Simulation summary

formula  case  theory  remark  work function of the adsorbate-covered surface [eV]
bare Co(0001)  intact adsorbed O3, coverage 1.19 per nm²  r2SCAN on r2SCAN+rVV10 geometries  at best metastable, as a reacted form is lower  5.49
pristine Al(111)  adsorbed product of the step SiHMe3 → SiMe3* + H*, surface coverage 0.91 nm⁻²  r2SCAN on r2SCAN+rVV10 geometries  the product may have lower forms  3.96